We ran r²SCAN + SOC on Al8Zn2Cr (No. 12) and found that its spin magnetisation is 0.19 T.
When Sc2RhGa (Fm-3m) is calculated with r2SCAN, the interband ε2 (3 eV) is 13 and the interband ε2 (5 eV) is 12.
We ran r2SCAN on the Mössbauer hyperfine parameters of 119Sn in Sn9Mg2Ba3 (No. 71) and found that its mean isomer shift against CaSnO3 or SnO2 is 2.39 mm/s.
We ran r2SCAN on Cu6LaCa2 (No. 191) and found that its bulk modulus is 63 GPa.